Simulation summary

Cu4Al3(100) surface (C2/m) (film 8.4 angstroms in thickness) was studied in r2SCAN meta-GGA (remark: doubtful: it includes the strain energy of another functional's geometry), where its surface energy equals 1.5 J/m2. Within DFT (PBEsol), GaAl2Sb3(100) surface (Imm2) (film 4.4 angstroms in thickness) is found to have a surface energy of 0.5 J/m2. MnP-type PdSi(001) surface (Pnma) (film 9.1 angstroms in thickness) was studied in PET-OMAD-S (machine-learned potential), where its surface energy equals 1.7 J/m2. Within PET-OMAD-S (machine-learned potential), the (100) surface of Ga2Al3Sb5 (C2) (4.9 Å film) is found to have a surface energy of 0.9 J/m2. PbSi4Ge5(100) surface (I-4m2) (film 4.1 angstroms in thickness) was studied in DFT (PBE), where its surface energy equals 0.6 J/m2. Sc4InN5(010) surface (Immm) (film 9.1 angstroms in thickness) was studied in DFT (PBE), where its surface energy equals 1.0 J/m2. PtCu2(110) surface (Immm) (film 10.9 angstroms in thickness) was studied in MACE-MPA-0 (machine-learned potential), where its surface energy equals 1.3 J/m2. Within r2SCAN meta-GGA, the (110) surface of TaW (Cmme) (7.9 Å film) is found to have a surface energy of 3.4 J/m2.